DFT results

| compound | system | theory | remark | result |
|---|---|---|---|---|
| near-interface Si dangling bond with three Si back-bonds at HfSiO4/Si(001) | 0.5 Å into the Si from interface 2, the lower (001) face of Si against HfSiO4, total charge 0, reaction: Si• + HF → Si-F + H | r2SCAN+rVV10 | one path at one site in one model; the released atom ends up bonded, not free; not checked against measurements | forward barrier 1.43 eV; reverse barrier 1.69 eV; reaction energy (final less initial state) -0.25 eV |
| reaction CH3OH* → CH2OH* + H* on Ru(0001) precovered with 1.3 DMPD per nm² | 1.59 nm² cell, dmpd: 2,4-dimethylpentadienyl | harmonic transition-state theory on RPBE//rev-vdW-DF2 | - | log10 of the forward rate constant in s⁻¹ (200 °C) 4.5; log10 of the forward rate constant in s⁻¹ (300 °C) 5.8; log10 of the forward rate constant in s⁻¹ (400 °C) 6.8; log10 of the backward rate constant in s⁻¹ (300 °C, per site at unit coverages) 6.0 |
| Mg_Ga–Hf_Ga complex at a (21-30)-oriented 180° domain wall in wurtzite-phase GaN | kinked IDB*, kink spacing 2½ cells, migrating by kink motion, charge state 0, defect at fractional coordinates (0.333, 0.667, 0) and (-0.667, -0.333, 0) of the nonpolar parent cell, one defect per 87 Å² of wall | r2SCAN+rVV10 | not checked against measurements | binding energy to the wall (positive if they attract) 0.135 eV; size of its energy difference between the two domains 0.000 eV |
| Ir(111) with no preadsorbed species | band of the skeletal bend at C bonded to three C (mixed with the skeletal bend at CH bonded to two C and Ir; skeletal bend at CH bonded to two C and Pt; one mode per cell) at the reacting site after the step Pt(MeCp)Me3 → Pt(MeCp)Me2* + Me*, cell covering 1.0 square nanometres | r2SCAN+rVV10 | other bonds also changed, which the equation doesn't show; the product may have lower forms | share of the named motion in the band 24 % |